DFT results

Calculations on the reaction AlH(CH3)I* → AlHI* + CH3* on Al/Cu-terminated θ-CuAl2(101) with harmonic transition-state theory on rev-vdW-DF2 (remark: this method missed its lab check on barriers) yield a 200 °C forward rate constant, log10(k/s⁻¹) of 5.2, a 300 °C forward rate constant, log10(k/s⁻¹) of 6.4, a 400 °C forward rate constant, log10(k/s⁻¹) of 7.3, a common logarithm of the rate constant of the back reaction in s⁻¹ per site, at 300 °C and unit coverages of 8.3 and a log10 of the reaction probability per gas-surface collision at 300 °C of 0.0.